First-principles data

Pd (#225), vacancy-trapped carbon, C coordination: 5 Pd, incl. E_f(vacancy), C source: CH4, H2 released / r2SCAN+rVV10 on rescaled r2SCAN geometries (remark: not checked against measurements; run without spin, though r2SCAN would give the crystal moments; a site further from the vacancy may bind it more) / solution energy E_sol excluding zero-point energy: 2.94 eV / energy of dissolution (r2SCAN ZPVE included): 2.38 eV
amorphous SiBCN with 8% H (modelled as Si28B24N54C8H10), one CO2 molecule, at one cell's lowest site, centred 2.78 Å from the nearest atom of the undisturbed glass, closest contact O to H 2.20 Å / r2SCAN+rVV10 (remark: not checked against measurements; the glass is a bond-switching model; for the intact gas, which may also react with the glass) / solution energy (relative to the free gas, negative if bound): -0.56 eV / zero-point energy (ZPE) contribution to the energy of solution: 0.03 eV